| crystal | system | functional | remark | core-level O 1s binding-energy shift (relative to the mean line inside the amorphous ZrO2 without the defect) [eV] |
|---|---|---|---|---|
| amorphous ZrO₂/amorphous Al₂O₃ heterostructure | O atom (bonded to 4 Zr at 2.18 to 2.44 Å; 4.6 Å from the defect's centre; 5.4 Å into the amorphous ZrO2 from the other interface) at an O vacancy (charge +1; spin moment 1 μB; 5.6 Å into the amorphous ZrO2 from the interface) in a stack | r²SCAN ΔSCF on HSE06 geometries | atoms' shifts narrowly missed their lab check; one small model of the interface; the mean of any spin-split line; includes a wider rearrangement of the stack | 0.00 |